First-principles data

When HfCl4 adsorbed on a full inhibitor layer of trimethoxy(propyl)silane (bound by Si(nPr)(OMe)3 + H* → SiC5H13O2* + CH4O; 2.0 per nm²) on native oxide of tungsten, modeled as amorphous WO₃ with 4.1 OH per nm² (slab cell with a surface area of 1.46 nm²) is calculated with r2SCAN+rVV10 (remark: one patch of a glass that a learned potential made), the shortest distance from the molecule's Hf to an inhibitor's O is 2.19 Å, the height of the precursor's Hf above the undisturbed layer's top heavy atom is -0.7 Å and the net Bader charge of the adsorbed molecule is -0.07 e.